Computed values

formula  symmetry  functional  remark  energy of mixing from ZnS and ZnTe in the F-43m structure [meV/atom]
Zn4TeS3  P-43m, cubic  hybrid DFT (HSE06)  doubtful: it includes the strain energy of another functional's geometry  51.84